Calculated properties

[r2SCAN+rVV10] otherwise H-covered Si(110), band of the rock of PH2 bonded to Si (one mode per cell) at the reacting site after the step PH3(g) → PH2* + H* (at two bonded surface atoms (bare Si and bare Si)), 1.3 nm² cell (remark: not checked against measurements; this method's intensities are noisy on Si and Ge, and weak ones by twofold or more; the product may have lower forms): absolute IR intensity A per cell (E-field perpendicular to the surface) = 0.2 km/mol
[rev-vdW-DF2] hydrogen-covered germanium (111), band of the antisymmetric As-H stretch of AsH2 bonded to Ge (one mode per cell) at the reacting site after the step AsH3(g) + H* → AsH2* + H2(g) (at a surface Ge atom), lateral cell size 1.2 nm² (remark: not checked against measurements; the product may have lower forms): absolute IR intensity A per cell (E-field perpendicular to the surface) = 0.0 km/mol
[DFT (PBEsol)] hydroxyl-covered (0001) face of alpha-Al2O3 with 15.3 bridged OH groups/nm², band of the C-C stretch of CH bonded to two C and Hf (mixed with the bend of CH bonded to two C and Hf; the 2nd highest in wavenumber of 4 such; 2 modes per cell) at the reacting site after the step O-H* + Hf(MeCp)2Me(OMe) → O-Hf(MeCp)2(OMe)* + CH4, lateral cell size 1.4 nm² (remark: not checked against measurements; the product may have lower forms; rough, from few k-points): total in-plane IR intensity per cell (both components added) = 5.8 km/mol
[DFT (PBEsol)] β-phase Si3N4 (0001) surface with areal densities of 6.0 NH2/nm² and 6.0 NH/nm², band of the Mo-N stretch of N bonded to Mo and Si (mixed with the twist of NH2 bonded to two Si; one mode per cell) at the reacting site before the step N-MoCl4* + NH3 → N-MoCl3(NH2)* + HCl (earlier: MoCl5 binds at N-H and loses Cl as HCl; one surface proton had also moved), lateral cell size 1.5 nm² (remark: not checked against measurements): absolute IR intensity A per cell (E-field perpendicular to the surface) = 130 km/mol
[r2SCAN+rVV10] α-cristobalite SiO2(101) with 4.9 single silanols per nm², band of the O-H stretch of OH bonded to Hf and Si (one mode per cell) at the reacting site after the step O-H* + Hf(NEtMe)4 → O-Hf(NEtMe)3* + HNEtMe, 1.6 nm² cell (remark: not checked against measurements; the product may have lower forms): absolute IR intensity A per cell (E-field perpendicular to the surface) = 8.0 km/mol
[rev-vdW-DF2] hydroxylated monoclinic HfO2(001), with 7.6 bridging OH per nm², band of the skeletal bend at OH bonded to two Hf (mixed with the antisymmetric Hf-O stretch of OH bonded to two Hf; bend of OH bonded to two Hf; one mode per cell) at the reacting site before the step O-H* + HfCl4 → O-HfCl3* + HCl, 1.1 nm² cell (remark: not checked against measurements; less sure, as it couples to atoms that were held): absolute IR intensity A per cell (E-field perpendicular to the surface) = 5.1 km/mol
[DFT (PBEsol)] zinc-blende ZnS(110) with 1 ML of H2S (one per surface Zn), one-third dissociated into SH and H, band of the rock of SH2 bonded to Zn (mixed with the bend of SH bonded to Zn; the lower in wavenumber of 2 such; 3 modes per cell), lateral cell size 1.2 nm² (remark: not checked against measurements; rough, from few k-points): total in-plane IR intensity per cell (both components added) = 43 km/mol
[r2SCAN+rVV10] hydroxylated bixbyite In2O3(111), with 3.4 bridging OH per nm², band of the bend of OH bonded to three In (the lower in wavenumber of 2 such; one mode per cell) at the reacting site before the step O-H* + MoO2Cl2 → O-MoO2Cl* + HCl, 1.8 nm² cell (remark: not checked against measurements): absolute IR intensity A per cell (E-field perpendicular to the surface) = 1.0 km/mol
[DFT (PBEsol)] bare Ru(0001), band of the up-and-down vibration of H bonded to three Ru (one mode per cell) at the reacting site after the step aniline → NHPh* + H* (aniline dissociates at a bond to H), 1.0 nm² cell (remark: not checked against measurements; the product may have lower forms): absolute IR intensity A per cell (E-field perpendicular to the surface) = 0.2 km/mol
[DFT (PBEsol)] AlN(10-10) fully covered with Al–NH2 and N–H groups (one adsorbate per top-layer Al or N), band of the Al-N stretch of NH2 bonded to Al and Hf (one mode per cell) at the reacting site after the step N-H* + Hf(NEtMe)4 → N-Hf(NEtMe)3* + HNEtMe, lateral cell size 0.9 nm² (remark: not checked against measurements; the product may have lower forms; rough, from few k-points): total in-plane IR intensity per cell (both components added) = 0.6 km/mol
[rev-vdW-DF2] otherwise H-passivated (11-20) surface of 4H-SiC, band of the bend of SiH bonded to three C (6 modes per cell) at the reacting site before the step SiH4(g) → SiH3* + H* (at two bonded surface atoms (bare Si and bare C)), lateral cell size 1.1 nm² (remark: not checked against measurements; less sure, as it couples to atoms that were held): absolute IR intensity A per cell (E-field perpendicular to the surface) = 16 km/mol
[DFT (PBEsol)] Si0.5Ge0.5(100)-(2×1) at 1 ML H coverage (one H on each dimer atom), band of the bend of GeH bonded to Ge and two Si (2 modes per cell) at the reacting site after the step Si-H* + HfCl4 → Si-HfCl3* + HCl, lateral cell size 1.2 nm² (remark: not checked against measurements; one random arrangement of the alloy; the product may have lower forms; rough, from few k-points): total in-plane IR intensity per cell (both components added) = 730 km/mol